Computed values

* ordered TiS0.5Se1.5, 2D sheet: PBE mean nearest-neighbor separation 2.502 Å, thickness between the outermost atoms 3.190 Å, lattice parameter a 3.508 Å, b-axis lattice constant 12.14 Å, mean Ti-site bond distance (CN = 6) 2.530 Å
* Ti2SnPbO6 (P4/mmm, tetragonal), using the PbSnHf2O6 cell parameters: PBEsol mean nearest-neighbor separation 2.215 Å, mean Ti-site bond distance (CN = 6) 2.050 Å